Calculated properties

gaseous Si(CH2tBu)F3 (name: trifluoro(neopentyl)silane) was studied in CCSD(T)//ωB97X-D3(BJ) (remark: not checked against measurements; the ion is at best metastable), where its vertical detachment energy (VDE) of the anion equals 1.66 eV.